First-principles data

Calculations on Zn7Si3O12Te in No. 218 with the study of doping limits (r2SCAN, against HSE06's band edges) yield a p-type Fermi-level pinning energy above the valence-band maximum of 1.19 eV and an n-type Fermi-level limit below E_C of -0.24 eV.